First-principles data

r2SCAN+U predicts that CoO$_7$P$_2$ [P$\bar{1}$] has a rigidity modulus of 51.6 GPa, a Young's modulus of 127 GPa, a Poisson's coefficient ν of 0.24, a density ρ of 3.41 g/cc, a bulk modulus (K) of 74.4 GPa and an elastic anisotropy (universal index) of 1.8. r2SCAN meta-GGA predicts that P$_4$ThY$_3$ [Cmmm] has a shortest Y–P distance of 2.84 angstrom and a shortest Th–P distance of 2.88 angstrom.